1. RuCo2Rh6 [Immm]: r²SCAN (remark: doubtful: it includes the strain energy of another functional's geometry) energy of mixing from RuRh8 and RuCo8 in the I4/mmm structure 81.34 meV/atom